First-principles data

AgAl5Se8 (space group #216) by DFT (PBEsol) -> largest normal-mode wavenumber at the simulation cell's Brillouin-zone center 381.6 1/cm, ν_VRH 0.339, polycrystalline longitudinal sound velocity 4.744 km s⁻¹, shear sound speed (polycrystalline) 2.343 km s⁻¹, Debye temperature from elastic constants 281.3 K
VYN2 (space group #166) by optB88-vdW -> mean atomic volume 11.3 Å³ per atom
Pt5ZnP (space group #123) by TM -> calculated energy gap 0.00 eV
Si2CSn (space group #42), (001) plane strained biaxially by +1.2% by r2SCAN meta-GGA -> first-shell Si bond distance (max.) 1.926 Å, out-of-plane strain normal to (001) -0.739 %
ZnCaSi3 (space group #107) by HSE06 hybrid DFT -> DOS within ~0.2 eV of EF 0.241 states/eV per atom
ordered Ge0.625Si0.375 (space group #38) by WC (remark: doubtful: it includes the strain energy of another functional's geometry) -> ΔHf 0.02 eV/atom
RhIr3P4S4 (space group #146) by WC (remark: doubtful: it includes the strain energy of another functional's geometry) -> mixing enthalpy with respect to P213 IrPS and P213 RhPS -0.363 meV per atom
ordered TaMo0.5W0.5N2 (space group #38) by PET-OMat-S (machine-learned potential) -> ΔHf -0.78 eV/atom